Simulation summary

[PBE0-D3(BJ)/SMD//B3LYP-D4 with no outer waters] aqueous conversion of [MoO2(C3H3O4)(OH)(H2O)] (distorted octahedral, singlet, ligand bound by 2 carboxyl O, protonated at carboxyl O) to [MoO2(C3H3O4)(OH)(H2O)] (octahedral, singlet, ligand bound by 2 carboxyl O, protonated at carboxyl O), ligand, in any protonation state: malonate (remark: not checked against measurements): standard Gibbs energy change at 25 °C = -1.9 kJ/mol
[ωB97M-V/SMD//B3LYP-D4 with no outer waters] aqueous conversion of [TeO(C2O4)(OH)3]⁻ (distorted octahedral, singlet, ligand bound by 2 carboxyl O) to [Te(C2O4)(OH)5]⁻ (octahedral, singlet, ligand bound by 1 carboxyl O), balanced by liquid water; ligand, in any protonation state: oxalate (remark: not checked against measurements): standard Gibbs energy change at 25 °C = 14.9 kJ/mol
[r2SCAN-D4/SMD//B3LYP-D4 with no outer waters] aqueous conversion of [Ti(CH3O3S)(OH)3(H2O)2] (distorted octahedral, singlet, ligand bound by 1 sulfuryl O) to [Ti(CH3O3S)(OH)3(H2O)] (trigonal bipyramidal, singlet, ligand bound by 1 sulfuryl O), balanced by liquid water; ligand, in any protonation state: methanesulfonate (remark: not checked against measurements): standard Gibbs energy change at 25 °C = 14.0 kJ/mol
[PBE0-D3(BJ)/SMD//B3LYP-D4 with no outer waters] aqueous conversion of [Sb(C4H4O6)(OH)(H2O)] (seesaw, singlet, ligand bound by 1 alcohol O and 1 carboxyl O, protonated at alcohol O and carboxyl O) to [Sb(C4H3O6)(H2O)] (seesaw, singlet, ligand bound by 2 alcohol O and 1 carboxyl O, protonated at carboxyl O), balanced by liquid water; ligand, in any protonation state: L-tartrate (remark: not checked against measurements): standard Gibbs energy change at 25 °C = 8.7 kJ/mol
[r2SCAN-D4/SMD//B3LYP-D4 with no outer waters] aqueous conversion of [MoCl2(OH)4]²⁻ (octahedral, triplet) to [MoOCl2(OH)2]²⁻ (trigonal bipyramidal, singlet), liquid water as the balancing species (remark: not checked against measurements): standard Gibbs energy change at 25 °C = 36.3 kJ/mol
[PBE0-D3(BJ)/SMD//B3LYP-D4 with no outer waters] the aqueous conversion of [CoF(H2O)5]⁺ (octahedral, quartet) to [CoF(H2O)4]⁺ (trigonal bipyramidal, quartet), balanced by liquid water (remark: not checked against measurements): standard Gibbs energy change at 25 °C = 12.0 kJ/mol
[ωB97M-V/SMD//B3LYP-D4 with no outer waters] the aqueous conversion of [CrF(H2O)5]⁺ (octahedral, quintet) to [CrF(H2O)3]⁺ (square planar, quintet), balanced by liquid water (remark: not checked against measurements): standard Gibbs energy change at 25 °C = 2.8 kJ/mol
[LC-ωPBE-D3(BJ)/SMD//B3LYP-D4 with no outer waters] aqueous conversion of [Pb(OH)(H2O)4]⁺ (roughly square pyramidal, singlet) to [Pb(OH)(H2O)3]⁺ (seesaw, singlet), liquid water as the balancing species (remark: not checked against measurements): standard Gibbs energy change at 25 °C = -12.9 kJ/mol
[LC-ωPBE-D3(BJ)/SMD//B3LYP-D4 with no outer waters] aqueous conversion of [NbF4(OH)(H2O)] (distorted octahedral, singlet) to [NbF4(OH)(H2O)2] (pentagonal bipyramidal, singlet), liquid water as the balancing species (remark: not checked against measurements): standard Gibbs energy change at 25 °C = 30.8 kJ/mol
[ωB97M-V/SMD//B3LYP-D4 with no outer waters] aqueous conversion of [VO2(H2O)4]⁺ (distorted octahedral, singlet) to [VO(OH)2(H2O)]⁺ (tetrahedral, singlet), liquid water as the balancing species (remark: not checked against measurements): standard Gibbs energy change at 25 °C = 14.8 kJ/mol
[PBE0-D3(BJ)/SMD//B3LYP-D4 with no outer waters] aqueous conversion of [Co(C4H13N3)(H2O)3]²⁺ (octahedral, quartet, ligand bound by 3 amine N) to [Co(C4H13N3)(H2O)2]²⁺ (trigonal bipyramidal, quartet, ligand bound by 3 amine N), balanced by liquid water; ligand, in any protonation state: diethylenetriamine (remark: not checked against measurements): standard Gibbs energy change at 25 °C = -0.5 kJ/mol
[r2SCAN-D4/SMD//B3LYP-D4 with no outer waters] aqueous conversion of [Cd(C3H4N2)(H2O)5]²⁺ (octahedral, singlet, ligand bound by 1 ring N, protonated at ring N) to [Cd(C3H4N2)(H2O)4]²⁺ (trigonal bipyramidal, singlet, ligand bound by 1 ring N, protonated at ring N), balanced by liquid water; ligand, in any protonation state: imidazole (remark: not checked against measurements): standard Gibbs energy change at 25 °C = 15.6 kJ/mol
[PBE0-D3(BJ)/SMD//B3LYP-D4 with no outer waters] aqueous conversion of [VO(OH)3] (tetrahedral, singlet) to [VO(OH)3(H2O)] (trigonal bipyramidal, singlet), liquid water as the balancing species (remark: not checked against measurements): standard Gibbs energy change at 25 °C = 20.6 kJ/mol
[ωB97M-V/SMD//B3LYP-D4 with no outer waters] aqueous conversion of [ZrCl3(OH)2(H2O)]⁻ (octahedral, singlet) to [ZrCl3(OH)2(H2O)2]⁻ (pentagonal bipyramidal, singlet), liquid water as the balancing species (remark: not checked against measurements): standard Gibbs energy change at 25 °C = 38.2 kJ/mol
[LC-ωPBE-D3(BJ)/SMD//B3LYP-D4 with no outer waters] aqueous conversion of [Cu(C6H5O7)(OH)(H2O)]²⁻ (distorted square pyramidal, doublet, ligand bound by 1 alcohol OH and 2 carboxyl O, protonated at coordinated alcohol O) to [Cu(C6H5O7)(OH)(H2O)2]²⁻ (octahedral, doublet, ligand bound by 1 alcohol OH and 2 carboxyl O, protonated at coordinated alcohol O), balanced by liquid water; ligand, in any protonation state: citrate (remark: not checked against measurements): standard Gibbs energy change at 25 °C = 18.4 kJ/mol
[ωB97M-V/SMD//B3LYP-D4 with 12 explicit outer waters and a learned potential's vibrations] conversion of singlet octahedral [RuOF3(OH)(H2O)] to singlet trigonal bipyramidal [RuOF3(OH)] in aqueous solution, liquid water as the balancing species (remark: not checked against measurements; unsure by about 10 kJ/mol; a closed shell was kept, though an open one is lower): standard Gibbs energy change at 25 °C = 28.0 kJ/mol